Simulation summary

NbRh2Co in P4/mmm, no. 123 by GGA-PBEsol => mass density 11.10 g/cm³, mean nearest-neighbour (NN) spacing 2.660 angstrom, cell parameter a 3.781 angstrom, c-axis length 3.742 angstrom, average of the 12 shortest interatomic distances from the Rh site 2.664 angstrom
Ir3Ni4 in C2/m, no. 12 by r²SCAN => mass density 15.79 g/cm³, mean nearest-neighbour (NN) spacing 2.538 angstrom, cell parameter a 8.010 angstrom, b 3.678 angstrom, c-axis length 5.875 angstrom, angle between the a and c axes of the conventional cell 99.64 degrees
C2N2S in Cmce, no. 64 by HSE06+D3 => mass density 1.373 g/cm³, mean nearest-neighbour (NN) spacing 1.262 angstrom, cell parameter a 8.868 angstrom, b 7.060 angstrom, c-axis length 13.00 angstrom, average of the 2 shortest interatomic distances from the S site 1.689 angstrom
BaAgNaSe2 in Cmme, no. 67 by HSE => mass density 5.210 g/cm³, mean nearest-neighbour (NN) spacing 2.815 angstrom, cell parameter a 5.793 angstrom, b 15.04 angstrom, c-axis length 6.234 angstrom, average of the 2 shortest interatomic distances from the Na site 2.632 angstrom
MgYRh2Ga2 in P-3m1, no. 164 by r²SCAN => mass density 7.221 g/cm³, mean nearest-neighbour (NN) spacing 2.635 angstrom, cell parameter a 4.287 angstrom, c-axis length 6.626 angstrom, average of the 4 shortest interatomic distances from the Ga site 2.523 angstrom
TaB2F8 in C2/m, no. 12 by r2SCAN+D3(BJ) => mass density 4.028 g/cm³, mean nearest-neighbour (NN) spacing 1.461 angstrom, cell parameter a 11.65 angstrom, b 4.853 angstrom, c-axis length 5.275 angstrom, angle between the a and c axes of the conventional cell 101.4 degrees
NbFe2 in Fd-3m, spins alternating (001) planes by GGA-PBEsol => mass density 9.173 g/cm³, mean nearest-neighbour (NN) spacing 2.486 angstrom
CdSiSbAs in I212121 by r²SCAN => mass density 5.160 g/cm³, mean nearest-neighbour (NN) spacing 2.517 angstrom, cell parameter a 6.074 angstrom, b 6.208 angstrom, c-axis length 11.51 angstrom, average of the 2 shortest interatomic distances from the Sb site 2.575 angstrom
Ba3Pb2Nb4O15 in P3m1, no. 156 by HSE => mass density 7.119 g/cm³, mean nearest-neighbour (NN) spacing 2.061 angstrom, cell parameter a 5.754 angstrom, c-axis length 11.70 angstrom
PbZn2SeTe2 in P3m1 by r²SCAN => mass density 5.947 g/cm³, mean nearest-neighbour (NN) spacing 2.666 angstrom, cell parameter a 4.244 angstrom, c-axis length 12.03 angstrom, average of the 4 shortest interatomic distances from the Zn site 2.604 angstrom
Nb3TiO8 in Pmmm, no. 47 by r²SCAN => mass density 5.474 g/cm³, mean nearest-neighbour (NN) spacing 2.001 angstrom, cell parameter a 2.945 angstrom, b 6.806 angstrom, c-axis length 6.881 angstrom, average of the 6 shortest interatomic distances from the Ti site 2.005 angstrom
CsNa2P in R-3m, no. 166 by GGA-PBEsol => mass density 2.763 g/cm³, mean nearest-neighbour (NN) spacing 3.060 angstrom, cell parameter a 4.918 angstrom, c-axis length 18.06 angstrom, average of the 6 shortest interatomic distances from the P site 2.892 angstrom
TaNbN2 in Pc by r²SCAN => mass density 11.56 g/cm³, mean nearest-neighbour (NN) spacing 2.214 angstrom, cell parameter a 4.108 angstrom, b 4.108 angstrom, c-axis length 5.535 angstrom, angle between the a and c axes of the conventional cell 111.8 degrees
In3Ga2NAs4 in Cm, no. 8 by r²SCAN => mass density 5.718 g/cm³, mean nearest-neighbour (NN) spacing 2.323 angstrom, cell parameter a 13.29 angstrom, b 4.046 angstrom, c-axis length 9.900 angstrom, angle between the a and c axes of the conventional cell 119.5 degrees
ordered AsSbSe1.5Te1.5 in Imm2, no. 44 by r²SCAN => mass density 6.127 g/cm³, mean nearest-neighbour (NN) spacing 2.809 angstrom, cell parameter a 4.038 angstrom, b 6.096 angstrom, c-axis length 22.31 angstrom, average of the 6 shortest interatomic distances from the As site 2.986 angstrom
RbTlAg2Te2 in P-3m1, no. 164, ordered P-3m1 structure with 62% unlike-atom pairs by HSE => mass density 6.356 g/cm³, mean nearest-neighbour (NN) spacing 3.073 angstrom, cell parameter a 9.607 angstrom, c-axis length 9.948 angstrom
SrIn2O4 (strontium indium oxide) in Ama2, no. 40 by HSE => mass density 5.091 g/cm³, mean nearest-neighbour (NN) spacing 2.091 angstrom, cell parameter a 9.033 angstrom, b 9.369 angstrom, c-axis length 5.877 angstrom, average of the 4 shortest interatomic distances from the In site 2.050 angstrom
C2H12In2N2 in P21/c by r2SCAN+D3(BJ) => mass density 2.534 g/cm³, mean nearest-neighbour (NN) spacing 1.285 angstrom, cell parameter a 5.017 angstrom, b 7.243 angstrom, average of the 2 shortest interatomic distances from the In site 1.751 angstrom
La4TaAs2Te in P2/m, no. 10 by r²SCAN => mass density 6.837 g/cm³, mean nearest-neighbour (NN) spacing 3.008 angstrom, cell parameter a 7.699 angstrom, b 4.296 angstrom, c-axis length 7.792 angstrom, angle between the a and c axes of the conventional cell 107.1 degrees
LiZrCoSi in P4/nmm, no. 129 by r²SCAN => mass density 5.665 g/cm³, mean nearest-neighbour (NN) spacing 2.576 angstrom
ordered ScIn0.5Ga0.5O3 in R3, no. 146, ordered R3 structure with 67% unlike-atom pairs by r²SCAN => mass density 5.017 g/cm³, mean nearest-neighbour (NN) spacing 2.025 angstrom, cell parameter a 5.306 angstrom, c-axis length 30.17 angstrom
NaZr2Cl6 in P-31m, no. 162 by r²SCAN => mass density 3.112 g/cm³, mean nearest-neighbour (NN) spacing 2.597 angstrom, cell parameter a 6.119 angstrom, c-axis length 6.882 angstrom, average of the 6 shortest interatomic distances from the Zr site 2.576 angstrom
HgZn5 in P-62m, no. 189 by r²SCAN => mass density 9.201 g/cm³, mean nearest-neighbour (NN) spacing 2.695 angstrom, cell parameter a 5.085 angstrom, c-axis length 4.251 angstrom, average of the 12 shortest interatomic distances from the Hg site 2.889 angstrom
LiMoPO in Pmma, no. 51 by r²SCAN => mass density 4.354 g/cm³, mean nearest-neighbour (NN) spacing 2.058 angstrom, cell parameter a 5.850 angstrom, b 3.109 angstrom, c-axis length 6.284 angstrom, average of the 2 shortest interatomic distances from the Mo site 2.011 angstrom
Al2LiAgO4 in P-6m2, no. 187 by r²SCAN => mass density 4.665 g/cm³, mean nearest-neighbour (NN) spacing 1.878 angstrom, cell parameter a 2.872 angstrom, c-axis length 11.60 angstrom, average of the 2 shortest interatomic distances from the Li site 1.758 angstrom
CaK2I4 in C2/m, no. 12 by GGA-PBEsol => mass density 3.647 g/cm³, mean nearest-neighbour (NN) spacing 3.220 angstrom, cell parameter a 15.02 angstrom, b 4.534 angstrom, c-axis length 9.646 angstrom, angle between the a and c axes of the conventional cell 119.8 degrees
cubic LaFeO3 in Pm-3m by r²SCAN => mass density 6.834 g/cm³, mean nearest-neighbour (NN) spacing 2.108 angstrom, cell parameter a 3.893 angstrom, shortest Fe nearest-neighbor distance 1.946 angstrom; vs experimental value: LaFeO3 (perovskite, Pnma): density = 6.631 g/cm³ (from unit-cell volume)
GeO in Cmce by r²SCAN => mass density 4.781 g/cm³, mean nearest-neighbour (NN) spacing 1.930 angstrom, cell parameter a 4.482 angstrom, b 4.802 angstrom, c-axis length 11.44 angstrom, average of the 4 shortest interatomic distances from the Ge site 2.152 angstrom
Sr2PdAg in Fm-3m, no. 225 by r²SCAN => mass density 5.898 g/cm³, mean nearest-neighbour (NN) spacing 3.290 angstrom, cell parameter a 7.598 angstrom, shortest Pd nearest-neighbor distance 3.290 angstrom
Na5PO4Te in P4/nmm, no. 129 by HSE => mass density 2.677 g/cm³, mean nearest-neighbour (NN) spacing 2.021 angstrom, cell parameter a 7.272 angstrom, c-axis length 7.917 angstrom, average first-shell bond length around the Na site 2.315 angstrom
ordered In0.25Al0.5Ga0.25P0.75Sb0.25 in Ima2, no. 46 by HSE => mass density 3.971 g/cm³, mean nearest-neighbour (NN) spacing 2.436 angstrom, cell parameter a 8.133 angstrom, b 8.121 angstrom, c-axis length 11.48 angstrom
Cu3Co in Immm, no. 71 by r²SCAN => mass density 8.971 g/cm³, mean nearest-neighbour (NN) spacing 2.472 angstrom, cell parameter a 2.591 angstrom, b 4.227 angstrom, c-axis length 8.437 angstrom, average of the 8 shortest interatomic distances from the Cu site 2.476 angstrom